Calculated properties

Formula; Space group; System; Theory; Remark; Result
wurtzite AlN; P63mc; Hf on Al's site next to Mg on Al's site, charge 0; r2SCAN; such values missed their lab check, which had only other elements; "initial-state Al 2p core-level binding-energy shift relative to the perfect crystal, averaged over 2 atoms 2.7 Å from the defect center -0.07 eV; initial-state shift in Al 2p core-electron binding energy (ΔCEBE) from its perfect-crystal value, for a single atom 3.7 Å from the defect center 0.08 eV; initial-state Al 2p core-level binding-energy shift relative to the perfect crystal, averaged over 2 atoms 4.1 Å from the defect center -0.29 eV; initial-state Al 2p core-level binding-energy shift relative to the perfect crystal, averaged over 2 atoms 4.3 Å from the defect center -0.23 eV"
alpha-Al2O3; R-3c; La on Al's site next to Si on Al's site, charge -1; r2SCAN; such values missed their lab check, which had only other elements; "initial-state shift in Al 2p core-electron binding energy (ΔCEBE) from its perfect-crystal value, for a single atom 2.9 Å from the defect center -1.03 eV; initial-state shift in Al 2p core-electron binding energy (ΔCEBE) from its perfect-crystal value, for a single atom 3.5 Å from the defect center -0.82 eV; initial-state shift in Al 2p core-electron binding energy (ΔCEBE) from its perfect-crystal value, for a single atom 3.7 Å from the defect center -0.54 eV; initial-state shift in Al 2p core-electron binding energy (ΔCEBE) from its perfect-crystal value, for a single atom 4.4 Å from the defect center -0.87 eV"